First-principles data

MoSe₆V₂ [P6₃/mmc, no. 194] was studied in vdW-DF-cx (remark: the magnetic order is undecided), where its magnetic moment per atom equals 0.11 μB/atom.